Ga₆P₃As₂Sb (space group Cm) by BLYP+D3 => formation energy per atom -0.4 eV per atom
BaSrTiSnO6 (space group F-43m) by MACE-MPA-0 (machine-learned potential) => bulk modulus B 150 GPa
ZnBi2SnO6 (space group R3) by HSEsol => calculated minimum direct band gap 4.465 eV
RuNbO₄ (space group Cmmm) by PBEsol => magnetic moment 0.0 μB per atom